Calculated properties

According to DFT (r2SCAN), Sc2VInN (P4/mmm) has a real part of the dielectric function at 633 nm of 13 and an imaginary dielectric function ε_2(633 nm) of 21.